Simulation summary

compound & symmetry & system & method & pairwise interaction energy ΔE_int (positive = repulsive) [eV] \\
\hline
ordered Mg1.75Cd0.25Rh & C2 & dopant pair: middle & PET-OMAD-S (machine-learned potential) & 0.006 \\